When 6H-CdI2 (space group P3m1) is calculated with r2SCAN+rVV10 and r2SCAN, the maximum thickness-shear electromechanical coupling coefficient k² is 0.1 %, the max. e31,f (clamped film) is 0.02 C/m² and the largest piezoelectric energy harvesting (PEH) figure of merit is 0.01 GPa. When n-type carriers in GaC4N2H4Cl3 (space group C2/c) is calculated with r2SCAN with spin–orbit coupling, the Seebeck coefficient α for a doping density of 1e+18/cm³ at 300 K is -686 μV/K, the Seebeck coefficient α for a doping density of 1e+19/cm³ at 300 K is -488 μV/K, the Seebeck coefficient α for a doping density of 1e+20/cm³ at 300 K is -290 μV/K and the Seebeck coefficient α for a doping density of 1e+21/cm³ at 300 K is -95 μV/K. We ran r²SCAN on Na3AlAs2 (space group Ibam) and found that its total (electronic + ionic) dielectric constant is 15. We ran r²SCAN on Ag2HfF6 (space group P-62m) and found that its rms displacement of Ag along c at 298 K is 0.164 angstrom, its rms displacement of Ag perpendicular to c at 298 K is 0.104 angstrom, its rms displacement of Hf along c at 298 K is 0.075 angstrom, its rms displacement of Hf perpendicular to c at 298 K is 0.085 angstrom, its rms displacement of F along c at 298 K is 0.114 angstrom and its rms displacement of F perpendicular to c at 298 K is 0.117 angstrom.